| Formula | Space group | Case | Method | Remark | Result | experiment |
|---|---|---|---|---|---|---|
| B3As2Sb | I-4m2 | +1% biaxial strain in the (001) plane | GW (G₀W₀@PBEsol) | - | calculated E_g 1.3 eV | - |
| WIr2Rh | Cmcm | - | optB88-vdW | - | mean density of states in a window of roughly ±0.4 eV centred on E_F 0.634 states/eV per atom | - |
| VHfTaO6 | P42nm | - | PET-OMat-S (machine-learned potential) | - | bulk modulus B 206 GPa | - |
| BaRh2Sn | R-3m | - | PBEsol+SOC | - | calculated E_g 0.0 eV | - |
| NbAgCo3Ni | R3m | +1.5% biaxial strain in the (0001) plane | r2SCAN+SOC | - | mean density of states in a window of roughly ±0.2 eV centred on E_F 0.858 states/eV per atom; highest spin moment of any atom 1.637 μ_B; maximum absolute local orbital moment 0.069 μ_B | - |
| VWRhPt | Pmmm | +3% shear strain between [100] and [001] | GAM | - | mean density of states in a window of roughly ±0.2 eV centred on E_F 0.595 states/eV per atom; mean Fermi velocity ⟨v_F⟩ 5.191 10⁵ m/s; strain energy 8.443 meV per atom; shear component of the stress tensor 6.226 GPa | - |
| Ga5P2As2Sb | R3m | +1% biaxial strain in the (10-10) plane, other dimensions held | DFT-HSE06 | - | calculated minimum direct energy gap 0.359 eV; strain energy 2.569 meV per atom; mean in-plane stress σ_∥ (positive = tensile) 1.783 GPa | - |
| Nb3Pd | Pm-3n | - | DFT (LDA) | - | mean density of states in a window of roughly ±0.4 eV centred on E_F 1.091 states/eV per atom | - |
| Mg2SiGeAs4 | I-4 | - | DFT-HSE06 | without LO-TO splitting | maximum zone-center phonon frequency (no LO-TO splitting) 393 cm⁻¹ | - |
| La2PtAu | R-3m | - | DFT-PBEsol | - | product of resistivity and electron mean free path, averaged over directions 16.48 10⁻¹⁶ Ω m²; basal-plane ρλ 16.87 10⁻¹⁶ Ω m²; ρλ figure of merit for c-axis transport 15.76 10⁻¹⁶ Ω m²; Poisson's ratio (Voigt–Reuss–Hill average) 0.365; v_L (polycrystal) 3.135 km s⁻¹; v_t (polycrystal) 1.447 km s⁻¹ | - |
| RbMgBi | P4/nmm | -2.25% biaxial strain in the (110) plane | PET-OMat-S (machine-learned potential) | without LO-TO splitting | maximum zone-center phonon frequency (no LO-TO splitting) 233 cm⁻¹ | - |
| B2 cobalt monosilicide | - | - | RPA@PBEsol | doubtful: it includes the strain energy of another functional's geometry | heat of formation -0.2 eV/atom | CoSi (P213): formation enthalpy = -100.4 kJ/mol, or -0.5203 eV/atom (298 K) |
| SrLaAgSe3 | Cmcm | - | DFT-PBEsol | - | mean atomic volume 26 Å³ per atom | - |
| paraguanajuatite (dibismuth triselenide) | - | - | r2SCAN+D3(BJ) | - | unit-cell edge length a 4.142 Å; c 29.27 Å; mass density 7.499 g/cc; mean NN distance 2.896 Å; shortest bond length from Bi to its first coordination sphere 2.851 Å; longest Bi–neighbour distance in the first coordination sphere 3.075 Å | a = 4.14, c = 28.59 Å, density = 7.51 g/cm³ (tetradymite) |
| AgGaO2 (silver gallate) | C2/m | - | PET-OMAD-S (machine-learned potential) | - | θ_D from elastic constants 367.6 K | - |
| MgGeTe2 | R-3m | - | PET-OMat-S (machine-learned potential) | - | heat of formation -0.4 eV/atom | - |
| alpha-cristobalite germanium(IV) oxide | - | +2.25% uniaxial strain along [100] | DFT-PBEsol | - | strain energy 0.930 meV per atom; axial stress under uniaxial loading (tensile positive) 0.892 GPa | - |
| MnCo5As | P4/mmm | - | DFT-r2SCAN | doubtful: it relaxed to a cell whose proportions differ from the given one's by over 8% | C44 72.94 GPa; highest spin moment of any atom 3.534 μ_B | - |
| ZnPbSn2P3Sb | P1 | +1% biaxial strain in the (100) plane | DFT-PBEsol | without LO-TO splitting | maximum zone-center phonon frequency (no LO-TO splitting) 327 cm⁻¹ | - |
| SrCu3Si2 | P6/mmm | - | DFT-PBEsol | without LO-TO splitting | maximum zone-center phonon frequency (no LO-TO splitting) 323 cm⁻¹ | - |
| CClF3 | Cmc21 | at 4 GPa | HSE06+D3 | without LO-TO splitting | maximum zone-center phonon frequency (no LO-TO splitting) 1212 cm⁻¹ | - |
| NaB2NbO6 | R-3 | - | MACE-MPA-0 (machine-learned potential) | - | C44 11.55 GPa; Poisson's ratio (Voigt–Reuss–Hill average) 0.243 | - |
| β-cristobalite silicon(IV) oxide | I-42d | - | G0W0+BSE | - | binding energy E_bind of the lowest momentum-direct exciton 1.393 eV; refractive index n at 589 nm with electron-hole interaction 1.502 | SiO2 (quartz): refractive index = 1.544 (white light); SiO2 (α-quartz, P3121): exciton binding energy = 0.6 eV (single crystal, approximate, absorption edge minus first exciton peak) |
| CaRh3SnGe | P-6m2 | - | PET-OMat-S (machine-learned potential) | without LO-TO splitting | maximum zone-center phonon frequency (no LO-TO splitting) 257 cm⁻¹ | - |
| Ge3Bi2SeTe5 | R3m | - | HSE03 | - | calculated E_g 0.0 eV | - |
| LaSi2Al2 | I4/mmm | - | DFT (LDA) | - | mean density of states in a window of roughly ±0.2 eV centred on E_F 0.527 states/eV per atom | - |
| RuCoNiAl3 | P4mm | +2% biaxial strain in the (001) plane, other dimensions held | DFT-HSE06 | - | calculated E_g 0.0 eV | - |
| Cu2Ag2SnSb | P4mm | - | DFT-PBEsol | - | bulk modulus B 99 GPa | - |
| AcInS2 | P21/m | - | DFT-r2SCAN | - | direction-averaged hole mass m_h (harmonic mean) 0.858 m0 | - |
| YNiCuZn | R3m | - | SevenNet-l3i5 (machine-learned potential) | - | minimum optical phonon frequency ω_min at the Γ point (imaginary modes negative) 75.15 cm⁻¹ | - |
| K2NaTlI4 | P2/m | - | TASK | - | direction-averaged hole mass m_h (harmonic mean) 1.528 m0 | - |
| CdBiSbF8 | Cm | - | DFT (LDA) | doubtful | direction-averaged hole mass m_h (harmonic mean) 2.175 m0 | - |